Simulation summary

formula  space group  case  functional  remark  result  observed
Br8Pd4SeTe3  No. 8  at the lattice parameters of Pd4Te3SeI8  HSE06+D3(BJ)  -  calculated smallest direct gap 1.468 eV  -
Pb4SrTe5  No. 166  biaxially strained by -1.6% in the (0001) plane  HSE06  -  calculated smallest direct gap 1.477 eV  -
Cs2Na2HfTe4  C222  -  MN15-L  -  calculated smallest direct gap 2.288 eV  -
ZnTe  P6422  -  GW (G₀W₀@r2SCAN)  -  calculated smallest direct gap 1.407 eV  ZnTe (cubic, F-43m): band gap = 2.26 eV (300 K)
AlAs3Ga2  No. 8  -  HSE06@PBE  -  calculated smallest direct gap 1.520 eV  -
BI3  P63/m  at 8 GPa  LDA  -  calculated smallest direct gap 1.516 eV  -
Cu2Se3Si  No. 14  -  HSEsol  -  calculated smallest direct gap 1.995 eV  -
Al2Ba2O5  No. 123  under 20 GPa pressure  TM  -  calculated smallest direct gap 0.798 eV  -
Ge2Sb2Se5  No. 8  uniaxial strain ∥ [100]: +1.5%  GW (G₀W₀@HSE06)  -  calculated smallest direct gap 0.335 eV  -
LaMoN3  Ama2  -  PBEsol  -  calculated smallest direct gap 0.883 eV  -
BiSbTe3  -  two-dimensional (2D) nanosheet  PBEsol+D3(BJ)  -  calculated smallest direct gap 1.038 eV  -
Ca2Cl6Pb  No. 162  +1.5% biaxial (0001) strain at constant perpendicular cell length  PBEsol+D3(BJ)  -  calculated smallest direct gap 3.965 eV  -
C12H8AuN5O3  No. 5  biaxially strained by +0.75% in the (001) plane  r2SCANh  -  calculated smallest direct gap 2.236 eV  -
B3BaCa3LiN6  No. 166  -  HSE06  -  calculated smallest direct gap 4.370 eV  -
C3H6N8  No. 2  under 0.5 GPa pressure  LDA  -  calculated smallest direct gap 3.893 eV  -
CuF4In  No. 215  under 4 GPa pressure  mBJ  doubtful: the gap is so narrow that the bands may be crossed or inverted  calculated smallest direct gap 0.042 eV  -
C4H9NO4S  No. 7  -  HSE06+D3  -  calculated smallest direct gap 5.782 eV  -
Li5PS  P4/mmm  -  r2SCAN0  -  calculated smallest direct gap 3.798 eV  -
FeC6Ge2N6  P-3  -  RS-DDH  doubtful: the cell's symmetry or starting geometry may have kept it from a lower structure  calculated smallest direct gap 6.218 eV  -
ε-Bi2O3  Pccn  +1% uniaxial strain along [100]  HSE06  -  calculated smallest direct gap 3.262 eV; median energy of the optical transitions 7.059 eV  unstrained Bi2O3 (β, tetragonal, P-421c): band gap = 2.58 eV
Ba2Br2MgS2  No. 139  biaxially strained by +2.4% in the (001) plane  r2SCANh  -  calculated smallest direct gap 4.035 eV  -
carbon ditelluride  No. 60  +1.6% biaxial (001) strain at constant perpendicular cell length  LDA  -  calculated smallest direct gap 1.179 eV  -
CNRbS  No. 57  at the lattice parameters of KCNS  HSE06@PBE  -  calculated smallest direct gap 5.104 eV  -
Cl4In2KTl  No. 10  -  HSE06  -  calculated smallest direct gap 2.506 eV  -